According to ωB97M-V/SMD//B3LYP-D4, the transition state in the aqueous cleavage of the Zn-O bond of Zn(OH)(H2O)2-OGa(OH)2(H2O) (a cluster model of an oxide of In, Ga, Zn or Sn, such as IGZO or ITO) by water (3 further explicit waters, in pure water, hydrolysis; at this point: Zn-O breaks) has an intrinsic atomic orbital charge on the central Zn of 1.55 e and an intrinsic atomic orbital charge on the leaving O of -0.94 e.
According to ωB97M-V/SMD//B3LYP-D4, the second transition state in the aqueous cleavage of the Zn-O bond of Zn(OH)(H2O)2-OIn(OH)2(H2O) (a cluster model of an oxide of In, Ga, Zn or Sn, such as IGZO or ITO) by F⁻ (3 further explicit waters, etchant at 1 mol/L, a path on which the metal first binds the new group; at this point: Zn-O breaks) has an intrinsic atomic orbital charge on the central Zn of 1.56 e and an intrinsic atomic orbital charge on the leaving O of -1.01 e.